## Hf2IrPt (Cmcm)
r²SCAN results
product of resistivity and electron mean free path along the least favourable axis: 57.3 ×10⁻¹⁶ Ω m²